formula; symmetry; system; experiment; theory; remark; result
YScN2; Fd-3m; -; -; HSE; -; theoretical band gap 0.9 eV
IrSiP3; Pc; -; -; r²SCAN; -; electronic permittivity by r2SCAN 15.22
Ni3CoO6; R3; -; -; r²SCAN; -; "density 6.23 g/cm³; cohesive energy 4.71 eV/atom; states at Fermi level 0.30 per eV per atom"
BGSe; Pc; -; band gap = 2.64 eV; an optimally tuned hybrid with spin-orbit coupling; -; theoretical band gap 3.0 eV
ordered Mg0.75Cd0.25Te0.25Se0.75; Cm; -; -; HSE; -; "theoretical least direct gap 2.81 eV; theoretical band gap with spin-orbit coupling 2.64 eV"
MoIn31Sn15SbTe16; P1; -; -; r2SCAN+rVV10; -; magnetic moment 0.0 μB/atom
CsZr12Si12Te8Se4I; Cmmm; -; -; r2SCAN+rVV10; -; "density 5.89 g/cm³; cohesive energy 5.33 eV/atom; states at Fermi level 0.159 per eV per atom"
TlScSe2; R-3m; -; -; r2SCAN+rVV10; -; volume 26 Å³/atom
Rb2TlSbO3; P2_13; -; -; r²SCAN; -; volume 24 Å³/atom
KLi2AgP2O7; P2_1; -; -; r2SCAN+rVV10; -; "density 3.59 g/cm³; energy above competing phases 30 meV/atom; cohesive energy 4.89 eV/atom"
La2BiO2; P21/c; (10-1) surface; -; r²SCAN; -; surface energy 0.8 J/m2
Li8ThTe6; R-3; -; -; r2SCAN+rVV10; -; theoretical band gap 2.6 eV
MgPt2Si; P6_3/mmc; (10-13) slab; -; r²SCAN; -; work function 4.5 eV
Al4SiC4; Pmmn; -; -; LDA; -; "shear modulus 126 GPa; Young's modulus 307 GPa"
Be2SiC2; P4_2/nmc; H interstitial; -; a hydrogen-like model (on r2SCAN+rVV10's band mass); a hydrogen-like estimate; "defect's donor level, below the conduction-band bottom 0.02 eV; defect's deepest level, from the nearer band edge 0.02 eV"
TiZnGa2; Pmma; (100) surface; -; r²SCAN; -; work function 4.1 eV